Simulation summary

[r²SCAN ΔSCF] InGaZnO4 (amorphous), O atom (neighbours Ga at 1.86 Å (which has 4 O), Ga at 1.88 Å (4 O), Zn at 1.98 Å (4 O); 2.56 Å from the defect) at interstitial H (charge -1; as H on metal; nearest metals Ga at 1.6 Å, Ga at 2.1 Å, Zn at 3.3 Å, In at 3.3 Å and Ga at 3.3 Å) (remark: not checked against measurements; a learned potential made the glass; usually not the lowest form at this charge; without the cell's charged background, about 0.2 eV higher per unit of positive charge): ΔEB(O 1s) with respect to the pristine-film O average = -0.25 eV